Within r2SCAN+rVV10, the cesium yttrium protactinium sulfide Cs2YPaS4 (space group P2/m) is found to have a plasma frequency ω_p of 0.84 eV, a r.m.s. Fermi speed of 1.15 ×10⁵ m/s, a ρ_0 × λ of 113 ×10⁻¹⁶ Ω m², a lowest free-carrier plasma energy of 0.44 eV, a highest plasma frequency ω_p in any direction of 1.08 eV and a ρλ product along the best axis of 75.6 ×10⁻¹⁶ Ω m². Within DFT-HSE06, the palladium rhodium antimonide Pd2RhSb (space group P4/mmm) is found to have a calculated E_g (with SOC) of 0.00 eV. Within DFT-r2SCAN, the cesium barium neptunium oxide CsBaNpO4 (space group I4mm) is found to have a Np-projected spin moment magnitude from a calculation with spin-orbit coupling of 1.62 Bohr magnetons and a total spin moment M_spin with spin–orbit coupling (SOC) of 1.91 μB per formula unit. the lanthanum cobalt silicide LaCo3Si7 (space group R-3c) was studied in DFT-r2SCAN, where its stiffness coefficient c11 equals 292 GPa, its stiffness coefficient c12 equals 84.0 GPa, its stiffness coefficient c13 equals 61.6 GPa, its stiffness coefficient c33 equals 367 GPa, its stiffness coefficient c44 equals 113 GPa and its stiffness coefficient c14 equals -4.9 GPa. Within DFT-r2SCAN, the scandium magnesium phosphide Sc5MgP6 (space group C2/m) is found to have a DOS at E_F of 0.21 per eV per atom. Ag6Au5Zn intermetallic (space group C2/m) was studied in DFT-r2SCAN, where its real part of the relative permittivity at 633 nm equals -17 and its imaginary part of the dielectric function at 633 nm equals 2.6. the thallium yttrium beryllium fluoride TlYBeF6 (space group P21/m) was studied in DFT-r2SCAN, where its avg. Bader vol. (Tl) equals 27.4 Å³, its avg. Bader vol. (Y) equals 11.6 Å³, its avg. Bader vol. (Be) equals 1.3 Å³ and its avg. Bader vol. (F) equals 14.0 Å³. the potassium barium nickel fluoride KBa2Ni2F9 (space group R3m) was studied in DFT-HSE06, where its calculated bandgap equals 6.38 eV. Within DFT-HSE06, CsAsS2 (space group C2/c) is found to have a calculated bandgap of 2.73 eV. Within DFT-HSE06, the zirconium tin nitride Zr3SnN2 (space group P63/mmc) is found to have a calculated bandgap of 0.00 eV. SrGa intermetallic (space group P-1) was studied in DFT-r2SCAN, where its imaginary part of the interband dielectric function at 3 eV equals 8.3 and its imaginary part of the interband dielectric function at 5 eV equals 5.2. Within DFT-r2SCAN, HfTi3 intermetallic (space group Cmcm) is found to have a rigidity modulus of 53.2 GPa, an E-modulus of 138 GPa, a lateral contraction ratio ν of 0.30, a volumetric mass density of 7.18 g/cm3, a modulus of hydrostatic compression of 114 GPa and a universal anisotropy index A^U of 0.02.